Calculated properties

the gas-phase electron-impact dissociative ionization SnCl2(OH)2 + e⁻ → Cl⁺ + SnCl(OH)2 + 2e⁻ was studied in ωB97M-V//ωB97X-D3(BJ) (remark: not checked against measurements), where its minimum energy thermochemically required for the reaction at 0 K equals 16.65 eV.

Within r2SCAN-D4//ωB97X-D3(BJ), the gas-phase dissociative electron attachment e⁻ + SiEt2Cl2 → SiEtCl2⁻ + C2H5 (remark: not checked against measurements) is found to have a minimum energy thermochemically required for the reaction at 0 K of 1.47 eV.

Within r2SCAN-D4//ωB97X-D3(BJ), electron-impact cracking of IrCl(OH) gas to Ir(OH)⁺ + Cl + 2e⁻ (remark: not checked against measurements) is found to have a minimum energy thermochemically required for the reaction at 0 K of 12.93 eV.

Within r2SCAN-D4//ωB97X-D3(BJ), the gas-phase electron-impact dissociative ionization GeCl2(NH2) + e⁻ → Cl⁺ + GeCl(NH2) + 2e⁻ (remark: not checked against measurements) is found to have a minimum energy thermochemically required for the reaction at 0 K of 15.17 eV.

Within r2SCAN-D4//ωB97X-D3(BJ), dissociative electron attachment to gas-phase NH2I yielding NH2⁻ + I (remark: not checked against measurements) is found to have a minimum energy thermochemically required for the reaction at 0 K of 1.17 eV.

electron-induced dipolar dissociation (DD) of an isolated Ag(PH3) molecule into [PH3]⁺ and Ag⁻ was studied in B2GP-PLYP-D3(BJ)//ωB97X-D3(BJ) (remark: not checked against measurements), where its minimum energy thermochemically required for the reaction at 0 K equals 8.75 eV.

Within PBE0-D3(BJ)//ωB97X-D3(BJ), the reaction TiF2(OH)2(g) + e⁻ → TiF2(OH)⁺(g) + OH(g) + 2e⁻ (remark: not checked against measurements) is found to have a minimum energy thermochemically required for the reaction at 0 K of 13.03 eV.

Within r2SCAN-D4//ωB97X-D3(BJ), the gas-phase electron-impact dissociative ionization InClI + e⁻ → I⁺ + InCl + 2e⁻ (remark: not checked against measurements) is found to have a minimum energy thermochemically required for the reaction at 0 K of 11.42 eV.

dissociative electron attachment to gas-phase LaCl3(OH2) yielding LaCl2(OH2)⁻ + Cl was studied in r2SCAN-D4//ωB97X-D3(BJ) (remark: not checked against measurements), where its minimum energy thermochemically required for the reaction at 0 K equals 4.49 eV.

the gas-phase dissociative electron attachment e⁻ + MeNHNH2 → N2H3 + CH3⁻ (parent molecule: methylhydrazine) was studied in ωB97M-V//ωB97X-D3(BJ) (remark: not checked against measurements), where its minimum energy thermochemically required for the reaction at 0 K equals 2.70 eV.

Within B2GP-PLYP-D3(BJ)//ωB97X-D3(BJ), the gas-phase electron-impact dissociative ionization BiCl3 + e⁻ → Cl⁺ + BiCl2 + 2e⁻ (remark: not checked against measurements) is found to have a minimum energy thermochemically required for the reaction at 0 K of 15.93 eV.

the gas-phase dissociative electron attachment e⁻ + HfOCl2 → HfCl2⁻ + O was studied in CCSD(T)//ωB97X-D3(BJ) (remark: not checked against measurements), where its minimum energy thermochemically required for the reaction at 0 K equals 5.90 eV.

Within r2SCAN-D4//ωB97X-D3(BJ), electron-impact cracking of ZrCl3Br gas to ZrCl3⁺ + Br + 2e⁻ (remark: not checked against measurements) is found to have a minimum energy thermochemically required for the reaction at 0 K of 12.07 eV.

the gas-phase dissociative ionization e⁻ + Si2H5 → SiH3SiH + H⁺ + 2 e⁻ was studied in r2SCAN-D4//ωB97X-D3(BJ) (remark: not checked against measurements), where its minimum energy thermochemically required for the reaction at 0 K equals 16.88 eV.

Within r2SCAN-D4//ωB97X-D3(BJ), free-electron attachment to vapor-phase CF3CF2CH3 releasing one fluorine atom and leaving CH3CF2CF2⁻ as a loosely bound adduct of its fragments (parent molecule: 1,1,1,2,2-pentafluoropropane) (remark: not checked against measurements) is found to have a minimum energy thermochemically required for the reaction at 0 K of 3.89 eV.

Within B2GP-PLYP-D3(BJ)//ωB97X-D3(BJ), the gas-phase ion-pair formation e⁻ + Rh(acac)(CO) → Rh(acac)⁻ + CO⁺ + e⁻ (acac: acetylacetonato) (remark: not checked against measurements; a ground state's spin is unsure) is found to have a minimum energy thermochemically required for the reaction at 0 K of 16.02 eV.

Within PBE0-D3(BJ)//ωB97X-D3(BJ), the gas-phase ion-pair formation e⁻ + W(NtBu) → W⁻ + NtBu⁺ (rearranged) + e⁻ (remark: not checked against measurements) is found to have a minimum energy thermochemically required for the reaction at 0 K of 10.13 eV.

Within r2SCAN-D4//ωB97X-D3(BJ), the gas-phase dissociative ionization e⁻ + SnH3(SiMe3) → SnH2(SiMe3) + H⁺ + 2 e⁻ (remark: not checked against measurements) is found to have a minimum energy thermochemically required for the reaction at 0 K of 16.61 eV.

Within B2GP-PLYP-D3(BJ)//ωB97X-D3(BJ), dissociative electron attachment to gas-phase Si(OH)3 forming OH⁻ and Si(OH)2 (remark: not checked against measurements) is found to have a minimum energy thermochemically required for the reaction at 0 K of 1.68 eV.

Within PBE0-D3(BJ)//ωB97X-D3(BJ), the gas-phase dissociative electron attachment e⁻ + GaMe2(SiH3) → GaMe2⁻ + SiH3 (remark: not checked against measurements) is found to have a minimum energy thermochemically required for the reaction at 0 K of 2.00 eV.

Within PBE0-D3(BJ)//ωB97X-D3(BJ), the electron-induced dipolar dissociation of gaseous InBr2I into I⁻ and InBr2⁺ (remark: not checked against measurements) is found to have a minimum energy thermochemically required for the reaction at 0 K of 7.43 eV.

Within PBE0-D3(BJ)//ωB97X-D3(BJ), the gas-phase dissociative ionization e⁻ + Hdmamp → (CH3)2NCH2C(CH3)2⁺ (rearranged) + OH + 2 e⁻ (parent molecule: 1-dimethylamino-2-methyl-2-propanol) is found to have a minimum energy thermochemically required for the reaction at 0 K of 9.33 eV.

the gas-phase dissociative electron attachment e⁻ + TeCl(NMe2) → Te(NMe2) + Cl⁻ was studied in r2SCAN-D4//ωB97X-D3(BJ) (remark: not checked against measurements), where its minimum energy thermochemically required for the reaction at 0 K equals -0.84 eV.

Within ωB97M-V//ωB97X-D3(BJ), the gas-phase ion-pair formation e⁻ + GaH2(NEtMe) → GaH2⁻ + NEtMe⁺ (rearranged) + e⁻ (remark: not checked against measurements) is found to have a minimum energy thermochemically required for the reaction at 0 K of 7.37 eV.

the gas-phase dissociative electron attachment e⁻ + MoOCl(OEt) → MoCl(OEt) + O⁻ was studied in B2GP-PLYP-D3(BJ)//ωB97X-D3(BJ) (remark: not checked against measurements), where its minimum energy thermochemically required for the reaction at 0 K equals 5.58 eV.

Within PBE0-D3(BJ)//ωB97X-D3(BJ), the gas-phase electron-impact dissociative ionization BBrI + e⁻ → Br⁺ + BI + 2e⁻ (remark: not checked against measurements) is found to have a minimum energy thermochemically required for the reaction at 0 K of 15.00 eV.

Within CCSD(T)//ωB97X-D3(BJ), the gas-phase dissociative ionization e⁻ + SiMe3Br → SiMe3 + Br⁺ + 2 e⁻ (remark: not checked against measurements) is found to have a minimum energy thermochemically required for the reaction at 0 K of 15.98 eV.

Within B2GP-PLYP-D3(BJ)//ωB97X-D3(BJ), the gas-phase dissociative electron attachment e⁻ + InH3(NMe3) → InH2(NMe3) + H⁻ (remark: not checked against measurements) is found to have a minimum energy thermochemically required for the reaction at 0 K of 2.60 eV.

the gas-phase dissociative electron attachment e⁻ + Hf(NH2)(NMe2)2 → Hf(NMe2)2⁻ + NH2 was studied in PBE0-D3(BJ)//ωB97X-D3(BJ) (remark: not checked against measurements), where its minimum energy thermochemically required for the reaction at 0 K equals 4.24 eV.

the gas-phase dissociative ionization e⁻ + AlEtCl → AlEt + Cl⁺ + 2 e⁻ was studied in PBE0-D3(BJ)//ωB97X-D3(BJ) (remark: not checked against measurements), where its minimum energy thermochemically required for the reaction at 0 K equals 16.76 eV.

Within r2SCAN-D4//ωB97X-D3(BJ), the gas-phase ion-pair formation e⁻ + GaF3(thf) → GaF3⁻ + THF⁺ + e⁻ (thf: tetrahydrofuran) (remark: not checked against measurements) is found to have a minimum energy thermochemically required for the reaction at 0 K of 8.43 eV.

the gas-phase dissociative ionization e⁻ + CHBr3 → CHBr2 + Br⁺ + 2 e⁻ was studied in B2GP-PLYP-D3(BJ)//ωB97X-D3(BJ) (remark: this method's mean absolute error is over its lab check's limit), where its minimum energy thermochemically required for the reaction at 0 K equals 14.17 eV.